MoCo₃Al₂ intermetallic in P4/mmm, (1 0 1) face, 5.2 Å thick film; DFT-r2SCAN; specific surface energy: 2.98 J m-2
LaY3As4 in Cmmm, neutral La-on-Y antisite (site 1 of 2), 32-atom cell; DFT (LDA); DOS near E_F (about ±0.4 eV): 0.139 states/eV per atom
MgLa₂Pt₃Zn₄ intermetallic in P-4m2, neutral Zn self-interstitial, 30-atom simulation cell; HSE12s; DOS near E_F (about ±0.4 eV): 0.432 states/eV per atom
SnGe₃ (tin germanide) in Cm, substitutional P impurity at the Ge site (site 4 of 12), 1 out of 36; PET-OMat-S (machine-learned potential); ΔE_sub: 0.38 eV